Simulation summary

BaCl₆LiV [P312] | r²SCAN + spin-orbit coupling | magnetocrystalline anisotropy energy per unit volume: -0.11 MJ/m³ | magnetic anisotropy energy (MAE): -0.16 meV per magnetic atom
Mn₂PtS₆ [C2/m] | r²SCAN + spin-orbit coupling | magnetocrystalline anisotropy energy per unit volume: 0.13 MJ/m³ | magnetic anisotropy energy (MAE): 0.069 meV per magnetic atom
La2Co2SnSi [P4mm] | r²SCAN + spin-orbit coupling | magnetocrystalline anisotropy energy per unit volume: 0.62 MJ/m³ | magnetic anisotropy energy (MAE): 0.26 meV per magnetic atom | μ₀H_K: 6.1 T | magnetic hardness parameter κ: 3.47 | theoretical maximum energy product: 13 kJ/m³
V2CoGe [P21/m] | r²SCAN + spin-orbit coupling | magnetocrystalline anisotropy energy per unit volume: 0.13 MJ/m³ | magnetic anisotropy energy (MAE): 0.021 meV per magnetic atom